| Formula | Symmetry | Method | Remark | Formation energy [eV per atom] |
|---|---|---|---|---|
| ZnTa₂Br₆ | C2/m, No. 12 | HSE06+D3(BJ) | doubtful: it includes the strain energy of another functional's geometry | -0.91 |
| Ti3Fe3AsP2 | P-62m | MACE-MPA-0 (machine-learned potential) | - | -0.92 |
| Ag₃Cu₂Rh₄ | Immm, No. 71 | r²SCAN | - | 0.23 |
| Pt8Cu3Ag | P-4m2 | HSE06 | doubtful: it includes the strain energy of another functional's geometry | 0.07 |